{"formula": "Pb3Zn2Te5", "sg": "I-4m2", "xc": "PBEsol", "atomic volume [Å3/atom]": 37.6}
{"formula": "Zr2CoNi", "sg": "P21/m", "case": "at 12 GPa", "xc": "PET-OMAD-S (machine-learned potential)", "atomic volume [Å3/atom]": 14.8}